compound  system  theory  remark  lg(r_net / s⁻¹) per site, competing pathways excluded, T = 250 °C  lg(r_net / s⁻¹) per site, competing pathways excluded, T = 400 °C  lg(r_net / s⁻¹) per site, competing pathways excluded, T = 550 °C
a-SiO₂ slab with 4.1 surface OH per nm²  reaction O-H* + MoOF4 → O-MoOF3* + HF at a full inhibitor layer of acetic acid (bound by AcOH + OH* → C2H3O2* + H2O; 3.4 per nm²), in-plane cell area 1.45 nm², pressure of the gas 10 Pa  transition-state theory on r2SCAN+rVV10  not checked against measurements; one patch of a glass that a learned potential made; the slab has a lower form; with estimated vibrations  -6.9  -5.5  -4.6